bare alpha-MoO3(010), ligand transfer O* + NbF5 → O-NbF4* + F*, which hands F to a top Mo atom (originally bonded to 6 O), lateral cell area of 1.29 nm²
functional: r²SCAN+rVV10
remark: the slab may be too thin
F-Mo distance at the transition state (a bond that the reaction forms): 1.93 Å
Nb-O distance at the transition state (a bond that the reaction forms): 1.97 Å
Nb-F distance at the transition state (a bond that the reaction breaks): 2.71 Å
lower bound on the transition state's imaginary frequency: 63 cm-1